Computed values

According to DFT-LDA, Pd4S5Se3 (P3m1, #156) (remark: doubtful: it includes the strain energy of another functional's geometry) has an enthalpy of formation of -0.36 eV/atom. At the HSE level, AgPtScZn (F-43m, #216) shows an enthalpy of formation of -0.69 eV/atom. At the DSH level, InGaAl2N4 (P-42m) (-1% biaxial strain in the (001) plane) shows a calculated band-gap energy of 3.55 eV. At the r²SCAN level, KO2Rb3 (P-4m2, #115) shows a volume per atom of 24.7 A^3/atom. According to PET-OMat-S (machine-learned potential), S2Se3Zn5 (I-4m2, #119) has an enthalpy of formation of -0.75 eV/atom. According to MS-B86bl, BaCuInZn (R3m, #160) (using the BaPtZnIn cell parameters) has an average DOS within approximately ±0.2 eV of the Fermi level of 0.694 states/eV per atom and an average electron speed at the Fermi level of 4.106 10⁵ m/s. At the HSE12s level, HfN3Nb2 (P-6m2, #187) shows an average DOS within approximately ±0.4 eV of the Fermi level of 0.228 states/eV per atom. At the HLE17 level, Ag5F2NaPo2 (I4/mmm, #139) shows a calculated band-gap energy of 0.00 eV. At the HSE level, La2YO3 (P-3m1) (+2.4% biaxial strain in the (0001) plane) shows a calculated band-gap energy of 0.00 eV. At the PET-OMat-S (machine-learned potential) level, Mg2Zn3S2Te3 (R3m) shows a volume per atom of 27.2 A^3/atom. According to r²SCANh, Bi2BrInO4 (P4/mmm, #123) has a volume per atom of 16.7 A^3/atom. At the HSE level, AlCdCuS3 (Cm, #8) (biaxial ε_∥ = -2%, (001) plane) shows a calculated minimum vertical band gap of 1.976 eV, an energy relative to the unstrained structure of 5.117 meV atom⁻¹ and an avg. in-plane stress (+ = tension) of -1.995 GPa. At the r²SCANh level, Ba2SnO4 (Fddd) shows a calculated minimum vertical band gap of 4.085 eV. According to DD-RSH-CAM, Ba2Sr2AsSbI2 (P2/m) (on the lattice of Ba2Sr2AsSbBr2) has a calculated minimum vertical band gap of 1.720 eV. At the r²SCAN+SOC level, Al5As3In2P4 (R3m, #160) shows an enthalpy of formation of -0.57 eV/atom. According to optB88-vdW, Se2Te (C2, #5) has a volume per atom of 28.5 A^3/atom.